According to r²SCAN, Fe3Mo3Co [#107] has a magnetic moment of 1.2 μB/atom.

At the HSE level, Hf3VN4 [Pm-3m] (remark: not the ground state) shows a magnetic moment of 0.3 μB/atom.

At the AM05 level, the (110) surface of HfCrRuAl [#216] (19.8 Å thin film) shows a magnetic moment of 0.8 μB/atom.

According to LDA (VWN), ordered NpAs0.25P0.75 [#229] has a magnetic moment of 1.9 μB/atom.